Simulation summary

HSE06 on r²SCAN+rVV10 geometries run on free-standing (110) slab of nonpolar orthorhombic (Pbcn) HfO2 with 4 cation layers, indices based on a 4.9 × 5.7 × 5.2 Å unit cell, bare surfaces (remark: this method missed its lab check; the k-mesh can miss a band edge) finished: ionisation potential from the bulk valence band maximum averaged over the two faces = 7.76 eV
r²SCAN+rVV10 run on substrate-free ZrO2 film 8 cation layers thick, cut parallel to the (110) plane of the monoclinic P21/c crystal, adsorbate-free (remark: not checked against measurements; the k-mesh can miss a band edge) finished: ionization energy averaged over both surfaces = 6.04 eV, electron affinity E_vac − EC (avg. of both sides) = 1.85 eV, calculated energy gap (counting any surface states) = 4.19 eV
r²SCAN+rVV10 run on substrate-free Hf0.5Zr0.5O2 film 5 cation layers thick, cut parallel to the (-111) plane of the monoclinic P21/c crystal, layered Hf/Zr ordering, 1 adsorbed HF per face, 44 Å² surface cell (remark: the same calculation in HSE06 missed its lab check; sensitive to the arrangement of H; the k-mesh can miss a band edge) finished: E_vac − E_VBM(bulk) on the side with the higher vacuum level = 6.83 eV, ionisation energy I from bulk Ev at the face with lower E_vac = 6.75 eV
r²SCAN+rVV10 run on isolated slab of 5 cation layers cleaved from bulk brookite TiO2 parallel to (111), indices based on a 9.2 × 5.4 × 5.1 Å unit cell, bare surfaces (remark: the same calculation in HSE06 missed its lab check; the k-mesh can miss a band edge) finished: ionisation potential from the bulk valence band maximum averaged over the two faces = 7.62 eV